compound; symmetry; case; method; remark; result
GeS2O6; P2_1/c; Ga_Ge; HSE; -; "(+2/+1) defect level above the top of the valence band 0.47 eV; (+2/+1) defect level below the bottom of the conduction band 4.59 eV; (+1/0) defect level above the top of the valence band 1.33 eV; donor ionization energy (+1/0) 3.74 eV; acceptor ionization energy (0/−1) 1.35 eV; (0/−1) defect level below the bottom of the conduction band 3.72 eV"
Bi2Pb4Te2Se5; R-3m; -; r2SCAN+rVV10; -; "exfoliation energy (E_exf) 18.6 meV/Å²; exfoliation energy per atom 23 meV atom⁻¹; IE (monolayer) 5.34 eV; electron affinity of the monolayer 4.51 eV"
Ta3S2 (010); Aem2; terminated by S over Ta; r²SCAN; -; E_vac − EF 4.91 eV
CsCl-type MgPd; Pm-3m; (110) surface, ending in MgPd over MgPd; r²SCAN; -; E_vac − EF 4.12 eV
Sn2Sr3O7 (110); I4/mmm; terminated by a half-occupied layer of O over Sr3Sn2O3, from the bulk band edges; r²SCAN; -; electron affinity 3.44 eV
C22H28MnN4O6; P-1; -; r2SCAN+rVV10; -; spontaneous magnetization 0.11 T
CuGa(Te0.25Se0.75)2; I-42d; random alloy; HSE; -; "calculated energy gap including spin-orbit interaction 1.18 eV; calculated band gap bowing parameter 0.89 eV"
RuAsTe; P2_1/c; Sb_Te, in the growth regime where the defect forms most readily; r2SCAN with HSE06 band edges; -; "formation energy in the 0 charge state with the Fermi level at the valence band maximum 0.89 eV; formation energy in the -1 charge state with the Fermi level at the valence band maximum 0.93 eV"
TmIr3B2; P6/mmm; (0001) surface, ending in half a plane of Ir over TmB2; r²SCAN; -; direction-averaged surface stress (tensile positive) -0.6 N/m
rhombohedral BiBa2SbO6 (11-20); -; terminated by a half-occupied layer of O over O, from the bulk band edges; r²SCAN; -; electron affinity 2.83 eV
Cu2HgSnS4; I-42m; dilute Si solute; r²SCAN; "it replaces Sn; with a chemical potential of -0.51 eV for the replaced atom"; dissolution energy from the elemental solute -1.18 eV
Nb2Bi2SrO9 (110); Cmc2_1; terminated by O over O, Bi and NbO; r²SCAN; -; surface energy per unit area 0.99 J m⁻²
Cu2SiS3; Cmc21; Si on S's site, site 4a at 0 0.34 0.84; HSE; further charges may be stable; emission bandwidth at room temperature for electron capture by a center of charge 0 0.24 eV
Al5Bi3O12; Ia-3d; V_Bi, in the growth regime where the defect forms most readily; r2SCAN with HSE06 band edges; further charges may be stable; "formation energy in the -2 charge state with the Fermi level at the valence band maximum 5.52 eV; formation energy in the -3 charge state with the Fermi level at the valence band maximum 6.45 eV"
Al2GeSe; I-42d; self-trapped hole; r²SCAN; no self-trapped carrier was found; polaron self-trapping energy 0.00 eV
ZrNi2Al5; I4/mmm; (101) surface, ending in half a plane of Al over Al and Ni; r²SCAN; -; E_vac − EF 4.51 eV